Simulation summary

Within HSE06, ordered CaMg₀.₇₅Cd₀.₂₅AsI [#164] is found to have a volume of 31.4 Å³ per atom.